First-principles data

Within GGA-PBEsol, a 2D sheet of tungsten telluride (WTe$_{2}$) (uniaxial strain ε$_{yy}$ = -0.8%, y in-plane and ⊥ shortest lattice vector) is found to have a mean nearest-neighbour distance of 2.703 Å, a distance between the outermost atomic planes of 3.631 Å, a min. W–1NN distance of 2.703 Å, a d$_{max}$ from W to its first coordination shell of 2.708 Å and an in-plane strain perpendicular to the loading direction of 0.123 %. Within GGA-PBE, L10 FeNi (+1.5% strain along [001], no Poisson relaxation) is found to have a mean nearest-neighbour distance of 2.516 Å, a min. Fe–1NN distance of 2.516 Å and a d$_{max}$ from Fe to its first coordination shell of 2.540 Å. Within GGA-PBEsol, ditungsten nitride (W$_{2}$N) (#141) (in the Ta$_{2}$N lattice) is found to have a mean nearest-neighbour distance of 2.147 Å and a mean bond length between the W site and its 3 nearest neighbours of 2.176 Å. Within LDA, CuGaN$_{2}$Rb (#115) (+3% strain along [001], no Poisson relaxation) is found to have a mean nearest-neighbour distance of 2.197 Å, a min. Ga–1NN distance of 1.999 Å and a d$_{max}$ from Ga to its first coordination shell of 1.999 Å. LuO$_{8}$Ta$_{2}$Y (#5) ((001) biaxial strain, ε$_{∥}$ = +2.4%, ε$_{⊥}$ = 0) was studied in r²SCAN, where its mean nearest-neighbour distance equals 1.970 Å, its min. Y–1NN distance equals 2.332 Å and its d$_{max}$ from Y to its first coordination shell equals 2.490 Å. Within GGA-PBE, BaCaTi<sub>2</sub>O<sub>6</sub> (I4mm) (at the lattice parameters of BaSrTi<sub>2</sub>O<sub>6</sub>) is found to have a mean nearest-neighbour distance of 2.038 Å and a mean bond length between the Ca site and its 12 nearest neighbours of 2.860 Å. Within LDA, lanthanum yttrium oxide (LaYO$_{3}$) (#8) ((001) biaxial strain, ε$_{∥}$ = +2%, ε$_{⊥}$ = 0) is found to have a mean nearest-neighbour distance of 2.280 Å, a min. O–1NN distance of 2.210 Å and a d$_{max}$ from O to its first coordination shell of 2.616 Å. Hg$_{3}$Li (#194) (in the Hg$_{3}$Ga lattice) was studied in GGA-PBE, where its mean nearest-neighbour distance equals 3.160 Å and its mean bond length between the Li site and its 12 nearest neighbours equals 3.270 Å. Within GGA-PBE, AlB$_{2}$GaN$_{6}$Sc$_{2}$ (#8) (+2% strain along [100], no Poisson relaxation) is found to have a mean nearest-neighbour distance of 1.742 Å, a min. Sc–1NN distance of 2.031 Å and a d$_{max}$ from Sc to its first coordination shell of 2.598 Å. NbMn2Al (Fm-3m) (on the lattice of VMn2Al) was studied in GGA-PBEsol, where its mean nearest-neighbour distance equals 2.486 Å and its mean bond length between the Nb site and its 8 nearest neighbours equals 2.486 Å. K3Ca2SbO6 (Fddd) (-3.6% uniaxial strain along [010], other dimensions held) was studied in GGA-PBEsol, where its mean nearest-neighbour distance equals 2.215 Å, its min. Ca–1NN distance equals 2.298 Å and its d$_{max}$ from Ca to its first coordination shell equals 2.440 Å. Within LDA, Mn2OSe (C2) (on the lattice of Cu2OSe) is found to have a mean nearest-neighbour distance of 2.008 Å and a mean bond length between the Mn site and its 2 nearest neighbours of 1.878 Å.